| crystal | symmetry | case | functional | surface formation energy [J m⁻²] |
|---|---|---|---|---|
| Dy14In2O23(O2) | P1 | (113) surface | r2SCAN meta-GGA | 1.0 |
| potassium trichlorostannate (KSnCl$_3$) | Pna2$_1$, No. 33 | (2 0 1)-oriented surface | r2SCAN+rVV10 | 0.2 |
| Ti$_3$Ta$_2$Re$_4$Pd (1 0 3) surface | P4/mmm, No. 123 | - | r2SCAN meta-GGA | 3.0 |
| Hf$_4$Ir$_2$Pd$_2$Sn$_2$SbAs (0 0 1) surface | C2, No. 5 | - | r2SCAN meta-GGA | 1.9 |